First-principles data

Sc6As5Se (#12) was studied in DFT-r2SCAN, where its E_f equals -1.7 eV atom⁻¹.

Within r2SCAN+rVV10, PtTeSe (R3m) is found to have a G of 20 GPa and an elastic modulus (E) of 51 GPa.

Within r2SCAN+rVV10, Ti2Ta2Ga5Sb3 (#3) is found to have a magnetization M of 0.0 Bohr magnetons per atom.

Within r2SCAN+rVV10, CuBS2 (#33) is found to have a V/N of 14 Å^3/atom.

ScWC2 (#194) was studied in DFT-r2SCAN, where its ρ_calc equals 9.48 g/cm3, its cohesive energy equals 7.26 eV atom⁻¹ and its DOS at the Fermi level equals 0.74 per eV per atom.

Ba3IrBi (Cmcm) was studied in r2SCAN+rVV10, where its ρ_calc equals 7.12 g/cm3, its energy relative to competing phases equals 123 meV per atom and its cohesive energy equals 3.99 eV atom⁻¹.

Li5Al4 (#164) was studied in DFT-r2SCAN, where its ρ_calc equals 1.64 g/cm3, its energy relative to competing phases equals -4 meV per atom, its cohesive energy equals 2.67 eV atom⁻¹ and its DOS at the Fermi level equals 0.14 per eV per atom.

a (10-17)-oriented Na4Pb2Sb2IBr surface (#160) was studied in r2SCAN+rVV10 (remark: may be polar), where its surface energy γ equals 0.4 J/m^2.